DFT results

crystal & symmetry & method & formation energy [eV/atom] \\
\hline
Pt₃In & P6₃/mmc & r2SCAN meta-GGA & -0.38 \\